Task: estimate the HSE06 (partly with r2SCAN force constants) + T-matrix and Boltzmann transport result for manganese on the tin site (Mn_Sn) in rutile O2Sn (neutral, 3 unpaired electrons, 1e20 defects/cm³) (remark: the same calculation in r2SCAN missed its lab check; leaves out scattering by the defect's spin or reorientation).
Answer: mean phonon-defect scattering rate from the force-constant change alone (1.5 THz) 0.11 ns⁻¹, mean phonon-defect scattering rate from the force-constant change alone (2 THz) 0.47 ns⁻¹, mean phonon-defect scattering rate from the force-constant change alone (3 THz) 6.9 ns⁻¹, mean phonon-defect scattering rate from the force-constant change alone (4 THz) 31 ns⁻¹, mean phonon-defect scattering rate from the force-constant change alone (6 THz) 33 ns⁻¹ and mean phonon-defect scattering rate from the force-constant change alone (8 THz) 64 ns⁻¹

Q: What does r2SCAN + T-matrix and Boltzmann transport give for copper on the gallium site (Cu_Ga) in α-Ga2O3 (neutral, 2 unpaired electrons, 1e20 defects/cm³) (remark: this method missed its lab check; leaves out scattering by the defect's spin or reorientation)?
A: The mean phonon-defect scattering rate from the force-constant change alone (1.5 THz) is 0.093 ns⁻¹, the mean phonon-defect scattering rate from the force-constant change alone (2 THz) is 0.33 ns⁻¹, the mean phonon-defect scattering rate from the force-constant change alone (3 THz) is 2.2 ns⁻¹, the mean phonon-defect scattering rate from the force-constant change alone (4 THz) is 11 ns⁻¹, the mean phonon-defect scattering rate from the force-constant change alone (6 THz) is 11 ns⁻¹ and the mean phonon-defect scattering rate from the force-constant change alone (8 THz) is 11 ns⁻¹.